Calculated properties

the sigma-3 [1-10] tilt boundary joining the (77-8) plane of one bcc Mo grain to the (-1-14) plane of the other was studied in LAK + Landauer transport (remark: the same calculation in r2SCAN missed its lab check), where its resistance-area product equals 0.737 fΩ m², its R̄ (incident from (77-8) grain) equals 45.8 %, its R̄ (incident from (-1-14) grain) equals 46.9 % and its Landauer conductance divided by cross-sectional area equals 0.6294 ×10¹⁵ S/m².
Within HSE06 on r2SCAN+rVV10 geometries, Al- and F-doped o-ZrO2 (Pca2₁), Al on 6.25% of cation sites and F on 3.12% of anion sites (σ = 0, Zr30Al2O62F2 SQS (one configuration), homogeneous P reversal through P4_2/nmc) is found to have a calculated band gap Eg (at the transition state) of 5.68 eV.
Substitutional fluorine on the oxygen site in cassiterite (SnO2) (defects of charge +1 at 1×10²⁰ cm⁻³, no scattering by free electrons or holes, mean over crystal directions) was studied in PBEsol (partly with r2SCAN force constants) + T-matrix and Boltzmann transport (remark: the same calculation in r2SCAN missed its lab check on dopants that give free carriers; the defect's scattering is probably a little low), where its drop in κ_lat at T = 300 K equals 8.1 % and its Δ(1/κ) at 300 K equals 2.3 m K/kW.
Within ωB97M-V//ωB97X-D3(BJ), the gas-phase ion-pair formation e⁻ + GeMe(NH2)3 → GeMe(NH2)2⁺ + NH2⁻ + e⁻ (remark: not checked against measurements) is found to have a thermochemical onset at 0 K of 8.93 eV.
the gas-phase ion-pair formation e⁻ + BMe2(OCH2CF3) → BMe2⁺ + OCH2CF3⁻ + e⁻ was studied in ωB97M-V//ωB97X-D3(BJ) (remark: not checked against measurements), where its thermochemical onset at 0 K equals 9.35 eV.
An In atom (bonded to 5 O; 3.77 Å from the defect) at an O vacancy holding two H (charge +2; as one H on metal and a hydroxyl; the missing O was bonded to 2 In, 1 Ga and 1 Zn; nearest metals In at 1.6 Å, Ga at 2.4 Å, In at 2.5 Å, Zn at 2.8 Å and In at 3.7 Å) in a-InGaZnO (In:Ga:Zn = 4:1:1) was studied in LAK on r2SCAN geometries (remark: such values missed their lab check, which had only other elements; a learned potential made the glass), where its ¹¹⁵In NMR quadrupolar coupling parameter C_Q equals -225 MHz.
the gas-phase reaction BiH2(SMe) → BiH2 + SMe was studied in PBE0-D3(BJ) (remark: not checked against measurements), where its BDE_298 equals 208.1 kJ/mol and its entropy change of the reaction at 298 K and 1 bar equals 153 J/(mol K).
Within r2SCAN+rVV10, the reaction Al (adatom) + Ge (top layer) → Al (top layer) + Ge (adatom) (an adatom's exchange into the top layer) on clean Si(001)-2x1, Ge top layer (A = 2.36 nm² per surface cell) (remark: not checked against measurements) is found to have an Ea of 0.64 eV and an energy barrier of the reverse step of 0.49 eV.
Within optB88-vdW//rev-vdW-DF2, the decomposition of the HCl adsorbate to Cl and H adatoms on silicon-terminated Mo5Si3(110) (remark: the same calculation in rev-vdW-DF2 missed its lab check) is found to have a reaction barrier measured from the adsorbed reactant of 0.10 eV and a transition-state energy referenced to the vapor-phase reactant of -0.18 eV.
Within r2SCAN+rVV10, polar orthorhombic (Pca21) Hf0.5Zr0.5O2 with Y on 6.25% of the cation sites, compensating vacancies on 1.56% of the O sites and uncompensated vacancies on 1.56% of the O sites (stress-free, one quasi-random Hf15Zr15Y2O62 cell, uniform polarization reversal with the polar and spacer layers swapping roles) (remark: an electronic state is unsure) is found to have a volume per cation at the transition state of 33.83 Å³ and a calculated band gap Eg (at the transition state) of 1.50 eV.
single Co atom on freestanding 1T-TiS2 monolayer with two S vacancies at nearest sites on opposite faces (at its energetically most favourable site) was studied in r2SCAN+rVV10, where its absolute out-of-plane displacement from the sheet mid-plane equals 1.33 angstrom, its q_Bader(Co) equals 0.29 e, its Hirshfeld spin moment of Co equals 1.24 μ_B, its total magnetisation equals 3 μ_B, its shortest Co–S interatomic distance equals 2.08 angstrom and its shortest Co–Ti interatomic distance equals 2.52 angstrom.
Re on Sc's site in ScAl7N8 in Cm (an ordered alloy) was studied in r2SCAN with HSE06 band edges, where its lower end of the stable charge-state range equals -2 e.